Simulation summary

* orthorhombic MoNi3As3 (space group Amm2): r²SCAN+rVV10 ΔE_f -0.27 eV/atom
* orthorhombic Ba2Ta4Se3S5 (space group Pmc21): HSE06 with spin-orbit coupling HSE06 direct–fundamental gap difference including SOC 0.04 eV, spin–orbit lowering of the HSE06 gap E_g 0.02 eV
* monoclinic Al2W3N6 (space group Cm): the RPA on the bulk modulus (on r²SCAN's orbitals) random phase approximation (RPA) bulk modulus B 306 GPa
* monoclinic MgNb2RuSe6 (space group C2/m): r²SCAN+rVV10 mean atomic volume 21.4 Å^3/atom
* tetragonal Cu6In (space group P4/nmm): r²SCAN volumetric mass density 9.19 g cm⁻³, E_compound − E_competing phases 35 meV/atom, cohesive energy per atom 3.66 eV/atom, electronic DOS g(E_F) 0.28 per eV per atom
* WC-type ruthenium monoboride, treated as non-magnetic: r²SCAN ΔE_f -0.36 eV/atom
* trigonal GaGe2Te (space group P-3m1): r²SCAN incompressibility 27 GPa
* rhombohedral BaCu3Ga5 (space group R-3m): r²SCAN mean atomic volume 18.1 Å^3/atom
* tetragonal Fe6H (space group P4/nmm): r²SCAN volumetric mass density 7.69 g cm⁻³, E_compound − E_competing phases 17 meV/atom, cohesive energy per atom 4.32 eV/atom, electronic DOS g(E_F) 0.58 per eV per atom
* BaHfWO6 (space group Pnma): r²SCAN net spin moment 0.00 Bohr magnetons per atom
* monoclinic ZrNb3Mn4Si4 (space group Pm): r²SCAN ΔE_f -0.63 eV/atom
* tetragonal Cu10In4Ga5AlS20 (space group I-4): HSE06, with r²SCAN's spin-orbit correction calculated energy gap of the cell's light-absorbing material 1.80 eV